Calculated properties

| Formula | Space group | System | Method | Enthalpy of formation [eV/atom] |
|---|---|---|---|---|
| CsCuS$_{2}$O$_{8}$ | C2/m | - | r²SCAN+U | -1.5 |
| Mo$_{2}$SbS$_{2}$ | C2/m | - | r2SCAN | -0.4 |
| WZnMg$_{2}$O$_{6}$ | R3 | - | r2SCAN | -2.5 |
| RuTi$_{7}$Zn$_{8}$N$_{16}$ | P1 | no spin | r²SCANh | -0.9 |
| WV$_{47}$N$_{24}$ | Cm | - | r2SCAN | -1.1 |
| Bi$_{3}$LaS$_{6}$ | P2$_{1}$/m | - | r²SCAN+rVV10 | -1.0 |
| V$_{2}$Cd$_{3}$O$_{8}$ | Pmc2$_{1}$ | - | r2SCAN | -2.0 |
| CdBiO$_{3}$ | R3 | - | r²SCAN+rVV10 | -1.2 |
| Ag$_{17}$Pt$_{9}$Si | R3m | - | r2SCAN | -0.1 |
| AgPbSbTe3 | P3m1 | - | r²SCAN+rVV10 | -0.2 |
| Ta$_{4}$HfBa$_{3}$O$_{15}$ | Pc | - | r²SCAN+rVV10 | -3.4 |
| Ga$_{4}$Ni$_{2}$Lu$_{3}$ | Pnma | - | r2SCAN | -0.7 |